Calculated properties

formula & space group & case & functional & remark & result \\
\hline
Ni$_{2}$Pt$_{2}$Fe & R3m & (11$\bar{2}$0) face, 6.6 Å thick film & r2SCAN+rVV10 & - & density of states within about 0.2 eV of the Fermi level 0.687 states/eV per atom; spin polarisation near the Fermi level -53.18 %; largest spin moment on one atom 3.320 μB \\
enargite-type Cu$_{3}$SbS$_{4}$ & - & point defect $\mathrm{Cd_{Sb}}$, substituted fraction x = 1/4 & HSE & - & density of states within about 0.4 eV of the Fermi level 0.339 states/eV per atom \\
Al$_{4}$CdSbAs$_{3}$Se & Pm & - & r²SCAN & doubtful: it includes the strain energy of another functional's geometry & formation energy -0.56 eV/atom \\
InYMg & P$\bar{6}$2m & point defect $\mathrm{Zn_{Mg}}$, 11.1% Zn substitution & r2SCAN+SOC & - & density of states within about 0.4 eV of the Fermi level 0.281 states/eV per atom \\
GaIn$_{3}$Te$_{2}$Se$_{2}$ & R3m & point defect $\mathrm{Se_{Te}}^{0}$ (site 1 of 2), 32-atom supercell, elemental reference states & r2SCAN+D4+SOC & doubtful: it includes the strain energy of another functional's geometry & formation energy -0.56 eV \\
IrRh & Pmmn & (110) surface, 4.4 Å film & LDA & doubtful: it includes the strain energy of another functional's geometry & surface energy 2.99 J/m2 \\
CoNbTi$_{2}$ & Cmmm & - & PET-OMat-S (machine-learned potential) & - & shear modulus (Hill average) 39.70 GPa; Young's modulus (Hill average) 109.3 GPa; Poisson's ratio (Hill average) 0.377; longitudinal speed of sound in a polycrystal 5.479 km/s; transverse speed of sound in a polycrystal 2.439 km/s; elastic Debye temperature 329.3 K \\
Zn$_{2}$Hg$_{3}$Te$_{5}$ & C2 & (100) face, 20.0 Å thick film & r2SCAN+D3(BJ) & - & ionization potential 5.45 eV \\